At the PET-OMat-S (machine-learned potential) level, Sc5SbTe4 (space group I4/m, tetragonal) shows a lowest zone-center optical phonon frequency (negative if imaginary) of 47.69 cm-1.
According to DFT-PBEsol, Cd2HgS2Te (space group Imm2) has a lowest zone-center optical phonon frequency (negative if imaginary) of 29.04 cm-1.
According to PET-MAD-S 1.6 (machine-learned potential), Mg3La3Pt2Pd (space group P-62m) has a lowest zone-center optical phonon frequency (negative if imaginary) of 64.52 cm-1.
At the DFT-PBEsol level, K2MnCl4Br2 (space group I4/mmm, tetragonal) shows a lowest zone-center optical phonon frequency (negative if imaginary) of -28.40 cm-1.
According to MACE-MPA-0 (machine-learned potential), CaPtAl (space group Pbcm, orthorhombic) has a lowest zone-center optical phonon frequency (negative if imaginary) of 60.99 cm-1.
At the DFT-PBEsol level, Ba2SrSb2 (space group P-3m1) shows a lowest zone-center optical phonon frequency (negative if imaginary) of 58.94 cm-1.
At the DFT-PBEsol level, ZrAgAl (space group P-6m2) shows a lowest zone-center optical phonon frequency (negative if imaginary) of 107.8 cm-1.
At the DFT-PBEsol level, Ca5RhPd4 (space group P4/mmm, tetragonal) shows a lowest zone-center optical phonon frequency (negative if imaginary) of 45.43 cm-1.